Task: estimate the RPBE result for Cu self-diffusion along the Σ19 (331)[1-10] symmetric tilt grain boundary in fcc Cu (remark: the same calculation in r2SCAN missed its lab check).
Answer: energy barrier for copper-vacancy migration parallel to [1-10] 0.21 eV, energy barrier for copper-vacancy migration parallel to [11-6] 0.27 eV, Cu self-interstitial E_m ∥ [1-10] 0.30 eV and Cu self-interstitial E_m ∥ [11-6] 0.43 eV

Task: estimate the GGA-PBEsol result for Cu self-diffusion along the coincidence interface of Cu(111) with Al-terminated α-Al2O3(0001) (13:4 surface unit cells, twist angle 13.9°, in-plane strain in Al2O3 of -4.2% and -4.2%) (remark: the same calculation in r2SCAN missed its lab check; an idealized interface; the cell's two interfaces act on each other across the thin layer).
Answer: energy barrier for copper-vacancy migration parallel to [-101] 1.17 eV and energy barrier for copper-vacancy migration parallel to [1-21] 1.17 eV

Q: What does GGA-PBEsol give for Cu self-diffusion along the coincidence interface of Cu(111) with Al-terminated wurtzite AlN(0001) (13:9 surface unit cells, twist angle 13.9°, in-plane strain in AlN of -2.2% and -2.2%) (remark: the same calculation in r2SCAN missed its lab check; an idealized interface)?
A: The energy barrier for copper-vacancy migration parallel to [-101] is 0.77 eV, the energy barrier for copper-vacancy migration parallel to [1-21] is 0.77 eV, the Cu self-interstitial E_m ∥ [-101] is 0.52 eV and the Cu self-interstitial E_m ∥ [1-21] is 0.52 eV.